Computed values

Compound  Space group  Functional  Spin splitting at the conduction edge in HSE06 [meV]  Band gap with spin-orbit coupling in HSE06 [eV]  Spin splitting at the valence edge in HSE06 [meV]  Linear coefficient of the valence edge's spin splitting in HSE06 [eV Å]  Linear coefficient of the conduction edge's spin splitting in HSE06 [eV Å]  Excess of the least direct gap over the band gap with spin-orbit coupling in HSE06 [eV]
monoclinic SnH4  C2/c  HSE06 with spin-orbit coupling  0.000  5.94  0.000  0.00  0.00  0.45